First-principles data

Within r²SCAN, an O atom (bonded to 1 In and 2 Ga; 3.05 Å from the defect) at an O vacancy holding two H (charge 0; as two H on metals; the missing O was bonded to 2 In and 1 Zn; nearest metals In at 2.0 Å, In at 2.4 Å, Zn at 3.2 Å, Ga at 3.3 Å and Ga at 3.6 Å) in am-InGaZnO4 (remark: not checked against measurements; a learned potential made the glass; with the core hole its sign may differ) is found to have an initial-state O 1s binding-energy shift (relative to its element's mean in the defect-free film) of 0.07 eV and an initial-state O 1s binding-energy shift (relative to the same atom without the defect) of -0.06 eV.